Computed values

According to DFT-PBEsol, Ag2CuGa2 (C2/m) has a mean distance from the Ga site to its 12 nearest neighbours of 2.786 Å.